Computed values

| Crystal | Space group | Case | Method | Remark | Result |
|---|---|---|---|---|---|
| KZrSe2F | P21/m | - | PBEsol | - | calculated band gap 1.02 eV |
| Cd₃Zn₂SeTe₄ | R3m | - | PET-MAD-S 1.6 (machine-learned potential) | - | lowest optical phonon at the zone centre (negative if imaginary) 23.90 cm⁻¹ |
| Ag₂Cu₃F₈(110) | C2/m | 15.3 Å slab | optPBE-vdW | - | largest spin moment on one atom 0.696 μB |
| MgPb₂Sn₂Se₅ | Imm2 | neutral Se-site vacancy (next to 4 Pb and 2 Sn), 30-atom supercell, referenced to the pure elements | r2SCAN+rVV10 | - | formation energy 2.32 eV |
| TiMoMn₄ | F4̄3m | neutral Ti on the Mo site, 24 atoms per supercell | HISS | - | density of states within about 0.4 eV of the Fermi level 0.714 states/eV per atom |
| RaCd2Sb2 | P-3m1 | (10-11) surface, 11.1 Å film | HISS+SOC | - | electron affinity 2.79 eV |
| γ-MoC | P-6m2 | Pb substituting for Mo, 1 in 18 | r2SCAN | - | substitution energy 7.26 eV |
| SnGeSeTe | Cm | substitutional Sb impurity at the Se site, 1/9 substitution | HSE06 | doubtful: it includes the strain energy of another functional's geometry | substitution energy 1.16 eV |
| TaV₄Ga₃(100) | Immm | 8.5 Å slab | HISS | - | work function 3.98 eV |
| Cs₄Mg₂Cd₂SbAs₃ | Fmm2 | - | r2SCAN | - | hole mass (harmonic mean over directions) 0.510 m_e; shear modulus (Hill average) 13.94 GPa; Young's modulus (Hill average) 34.09 GPa; energy of mixing from Cs2MgCdAs2 and Cs2MgCdSb2 in the P-4m2 structure 9.274 meV/atom; Poisson's ratio (Hill average) 0.223; longitudinal speed of sound in a polycrystal 2.841 km/s |
| Hf₃SnS₈ | P2/m | sheet, 1-layer slab | r2SCAN+rVV10 | - | electron effective mass 0.34 m_e |
| V₂Mo₃Cr₄(101̄0) | P3̄m1 | 10.9 Å slab | HSE06 | - | work function 4.09 eV |
| Y₂AuP₂O(110) | C2/m | 7.7 Å slab | PBEsol | - | calculated band gap 0.22 eV |
| CaPt₄Au₈ | C2/m | neutral Au interstitial, 26-atom supercell, referenced to the pure elements | PET-OMAD-S (machine-learned potential) | - | formation energy 1.80 eV |
| AlOCl | Pca21 | - | HSE06+D3 | - | electron effective mass 0.49 m_e |
| Zr2Rh2In | P4/mbm | (100) surface, 11.2 Å film | optB88-vdW | doubtful: it includes the strain energy of another functional's geometry | surface energy 1.89 J/m2 |
| In7AsSb6 | I-4m2 | neutral As-on-In antisite (site 2 of 4), 28-atom cell, from the pure elements | r2SCAN+SOC | doubtful: it includes the strain energy of another functional's geometry | formation energy 1.72 eV |
| SrLaY₂Co | P4/mmm | neutral Sr-site vacancy, 30 atoms per supercell | r2SCAN | - | density of states within about 0.4 eV of the Fermi level 1.090 states/eV per atom |
| NbMnCoGa | F-43m | - | HSE06 | doubtful | calculated band gap 1.18 eV |
| KSrRhH₆(110) | F4̄3m | 8.1 Å slab | PET-OMat-S (machine-learned potential) | - | surface energy 0.35 J/m2 |
| Pd₆InBi₂(101̄0) | P6̄2m | 19.5 Å slab | r2SCAN | - | calculated band gap 0.00 eV |
| Mn₄AlSnC₂ | P6̄m2 | - | mTASK | not the ground state | density of states within about 0.4 eV of the Fermi level 0.395 states/eV per atom; spin polarisation near the Fermi level 9.67 %; largest spin moment on one atom 3.437 μB |
| In2CoNiSb2 | R3m | (11-20) surface, 8.7 Å film | HSE06 | doubtful: it includes the strain energy of another functional's geometry | surface energy 0.84 J/m2 |
| CaMgGe(100) | P4/nmm | 13.1 Å slab | r2SCAN | - | surface energy 0.95 J/m2 |